{"formula": "spinel cadmium thioaluminate", "sg": "Fd-3m", "xc": "revPBE", "calculated band gap [eV]": 2.44, "measured": "CdAl2S4 (tetragonal, I-4): band gap 4.2 eV (approximate)"}
{"formula": "Al3BSb2As2", "sg": "Pmm2", "xc": "GGA-PBE", "calculated band gap [eV]": 0.00}
{"formula": "MgZn3S2Se2", "sg": "P3m1", "case": "at 8 GPa", "xc": "GGA-PBEsol", "calculated band gap [eV]": 2.07}
{"formula": "trigonal tellurium", "case": "-1.6% [11-20] uniaxial strain", "xc": "WC", "calculated band gap [eV]": 0.00, "measured": "unstrained Te (hexagonal, P3121): band gap 0.33 eV"}
{"formula": "Hf1 O5 W1", "sg": "I4mm", "xc": "DFT-LDA", "calculated band gap [eV]": 1.32}
{"formula": "C1 Mo1 N1 Ti1", "sg": "P3m1", "case": "-0.5% [0001] uniaxial strain", "xc": "GGA-PBEsol", "calculated band gap [eV]": 0.00}
{"formula": "ordered W0.5Mo1.5IrPt", "sg": "Pmm2", "case": "+3.6% [010] uniaxial strain", "xc": "GGA-PBEsol", "calculated band gap [eV]": 0.00}
{"formula": "Cd1 Hg1 S3 Zn1", "sg": "P3m1", "case": "(0001)-plane biaxial strain: +2%", "xc": "PBE0@PBE", "calculated band gap [eV]": 2.05}